| Compound | Space group | Method | Result |
|---|---|---|---|
| Rb3InOS2 | C2/m | r2SCAN+rVV10 shifted to the HSE06 gap | onset of direct absorption at 1 per μm 3.40 eV; calculated onset above band gap 0.27 eV; onset of direct absorption at 10 per μm 4.07 eV; direct absorption at 589 nm 0.00 per μm; efficiency of an ideal solar cell 0.5 μm thick by direct absorption 1.6 % |
| AsN2Se2 | C2/m | r2SCAN+rVV10 | electrons per atom (filled shells, Se 4p) 4.2; band centre from the Fermi level (filled shells, Se 4p) -2.55 eV |
| RbLiZnPo2 | I-4m2 | r2SCAN+rVV10 | distance to the next valence band 0.00 eV |
| Ca2NiZn3Ga4 | P-4m2 | r2SCAN | mean Bader basin volume (Ca) 14.2 Å³; mean Bader basin volume (Ni) 17.4 Å³; mean Bader basin volume (Zn) 18.5 Å³; mean Bader basin volume (Ga) 20.2 Å³ |
| Cu3Zn3(AsO4)4 | P2_1/c | r2SCAN | energy above hull 27 meV/atom; cohesive energy 4.10 eV/atom; density 5.02 g/cm³ |
| In2NpCl4F2 | C2/m | r2SCAN+rVV10 | volume 25 Å³/atom |
| Ba2Zn3AlSn4 | P-4m2 | r2SCAN | field gradient Vzz (Ba) 2.99 ×10²¹ V/m²; field gradient's asymmetry (Ba) 0.33; quadrupole coupling size (Ba) 17.1 MHz; highest NQR line (Ba) 8.68 MHz; field gradient Vzz (Al) -1.31 ×10²¹ V/m²; field gradient's asymmetry (Al) 0.00 |
| Nb3V2Mo | Cmmm | r2SCAN | states at the Fermi level per eV per atom of its element (Nb 4d) 0.67; states at the Fermi level per eV per atom of its element (V 3d) 0.96; states at the Fermi level per eV per atom of its element (Mo 4d) 0.51 |